DFT results

With r2SCAN+rVV10, we obtain for the reaction [C3H8Si]H* + RuO4 → [C3H8Si]ORuO2(OH)* at a full inhibitor layer of (dimethylamino)trimethylsilane (bound by SiMe3(NMe2) + H* → SiC3H9* + C2H7N; 2.8 per nm²) on a-SiO2 with a surface OH coverage of 4.1 per nm² (1.45 nm² supercell) (remark: an unconfirmed saddle; one patch of a glass that a learned potential made; the slab has a lower form) an atoms-in-molecules (AIM) charge of the reacting C atom at the transition state of -0.78 e and an atoms-in-molecules (AIM) charge of the reacting H atom at the transition state of 0.43 e. With DD-r2SCAN, we obtain for the O–O complex (O_i–O_i) in IGZO in P2/m, #10 (chemically ordered cations, lowest-energy relaxed structure in each charge state) (remark: not checked against measurements) a relaxation volume (charge state -2, electron reservoir at the VBM) of 14.7 Å3, a charge-state -2 relaxation volume, Fermi level pinned to the conduction band edge of 7.4 Å3, a strain derivative of the defect formation energy, dE_f/dε, for biaxial tension in the (001) plane, q = -2, EF at the VBM of -337 meV/% and a strain sensitivity of the charged-state formation energy at the VBM, q = -2, uniaxial tensile stress along [100], signed per unit tensile strain of -100 meV/%.